First-principles data

* In vacancy near the amorphous HfO2/amorphous In2O3 interface, d_int = 3.0 Å (in a-In2O3, from interface #1): TASK (remark: one site in one model; one charge is only metastable; the glass itself may hold the carrier; includes a wider rearrangement of the stack; the same calculation in HSE06 missed its lab check) (+3/+1) charge transition level above the a-In2O3 VBM -0.10 eV, (-1/-2) charge transition level above the a-In2O3 VBM 2.04 eV